Computed values

optB88-vdW//r2SCAN+rVV10 predicts that the reaction Ru(EtCp)2 → C14H17Ru* + H* (by C-H scission; Ru(EtCp)2 = bis(ethylcyclopentadienyl)ruthenium) at a full inhibitor layer of p-toluidine (bound by toluidine → C7H8N* + ½ H2; 1.9 per nm²) on bare Ru(0001) (1.57 nm² cell) (remark: not checked against measurements) has an apparent activation energy relative to the separated reactants of 0.94 eV, an ETS − EIS, with the adsorbed state as initial state (IS) of 1.97 eV, an increase in TS energy caused by the inhibitor, relative to the uninhibited surface, each at its best site of 2.62 eV and a reaction energy with the products still adsorbed, referenced to the separated reactants of 0.40 eV.
transition-state theory on r2SCAN+rVV10 predicts that MoO2Cl2 adsorbed on a full inhibitor layer of butanoic acid (bound by nPrCOOH → C4H7O2* + ½ H2; 5.6 per nm²) on bare TiN(100) (1.78 nm² cell, gas at 10 Pa) (remark: not checked against measurements; the adsorbed precursor is ionized, so this holds only at about one per cell; with estimated vibrations) has a log10 of the equilibrium fractional coverage by the intact molecule at 400 °C, ignoring reactions of -7.5.